First-principles data

Within DFT (PBEsol), LiInGeS4 (I-4) is found to have an average volume per atom of 23.3 Å³ per atom.

intermetallic Ir$_{5}$Pd (P4/mmm, #123) was studied in DFT (PBEsol), where its near-Fermi-level density of states (DOS, window half-width ≈ 0.2 eV) equals 1.058 states/eV per atom.

Within GLLB-SC, the hafnium zirconium titanium oxide HfZrTi$_{2}$O$_{8}$ (Cm, #8) (-2.4% biaxial strain in (001), no Poisson relaxation) (remark: doubtful) is found to have a directional harmonic mean hole mass ⟨1/m$_{h}$*⟩⁻¹ of 2.556 m_0.

intermetallic Ti$_{5}$Au (P4/mmm, #123) was studied in HSE06 hybrid DFT, where its theoretical bandgap equals 0.00 eV.